DFT results

formula; system; theory; ⟨r(As–O_oxo)⟩ [Å]; average As–OH bond length [Å]; average number of hydrogen bonds donated to outer-sphere water molecules; mean number of HOH···solute hydrogen bonds from the outer waters
aqueous [AsO(OH)2]⁻; trigonal pyramidal, singlet; B3LYP-D4/C-PCM with 12 explicit outer waters; 1.729; 1.858; 2; 6.3